Computed values

According to r2SCAN+U+rVV10, MnRb2GeBr6 (Fm-3m, #225) has a magnetic moment of 0.00 μB per atom.
At the r2SCAN level, ScTaSbO6 (P42nm) shows a magnetic moment of 0.00 μB per atom.
According to r2SCAN+rVV10, La4IrTe3 (P2/c) has a magnetic moment of 0.11 μB per atom.
According to r2SCAN, Ti4CoNiP2 (Pm) has a magnetic moment of 0.00 μB per atom.
At the r2SCAN level, KYbW2O8 (C2/c) shows a magnetic moment of 0.08 μB per atom.
According to r2SCAN+rVV10, UPtCsSe3 (Cmcm, #63) has a magnetic moment of 0.00 μB per atom.
According to r2SCAN, Sn3NiLa4 (Pmm2, #25) has a magnetic moment of 0.00 μB per atom.
According to r2SCAN, Pu2AcRb3O9 (P-3m1, #164) has a magnetic moment of 0.00 μB per atom.
According to r2SCAN+U+rVV10, MnMgPbBr6 (P-31c, #163) has a magnetic moment of 0.00 μB per atom.
According to r2SCAN, Mn4Ga11 (P-1) has a magnetic moment of 0.00 μB per atom.
At the r2SCAN level, Cu3AgRb4F12 (I4/mmm, #139) shows a magnetic moment of 0.00 μB per atom.
According to r2SCAN+rVV10, MnCd3S4 (P-43m, #215) has a magnetic moment of 0.00 μB per atom.
According to r2SCAN, ordered Ba3In0.5Al0.5 (I4/mmm, #139) has a magnetic moment of 0.00 μB per atom.
At the r2SCAN+U level, Ca2Ta2VO8 (C2/c) shows a magnetic moment of 0.00 μB per atom.
According to r2SCAN+rVV10, Am2CePo3 (Immm, #71) has a magnetic moment of 0.00 μB per atom.
According to r2SCAN, Ca3Mn2N4 (Pnna) has a magnetic moment of 0.00 μB per atom.
At the r2SCAN level, Pd2Y6N (P21/c, #14) shows a magnetic moment of 0.09 μB per atom.
According to r2SCAN, PtMoV2 (P4/mmm, #123) has a magnetic moment of 0.00 μB per atom.
At the r2SCAN level, EuLi2GeSe2S2 (C2, #5) shows a magnetic moment of 0.00 μB per atom.
According to r2SCAN, SnPtEu (Pnma, #62) has a magnetic moment of 0.00 μB per atom.
According to r2SCAN+U, BaLa2Cr2O7 (I4/mmm) has a magnetic moment of 0.00 μB per atom.
At the r2SCAN level, UEu2O5 (C2/c, #15) shows a magnetic moment of 1.75 μB per atom.
At the r2SCAN level, In9Fe4Y11 (Cmmm, #65) shows a magnetic moment of 0.00 μB per atom.
At the r2SCAN+U level, Ta2CrO5N (C2/m, #12) shows a magnetic moment of 0.00 μB per atom.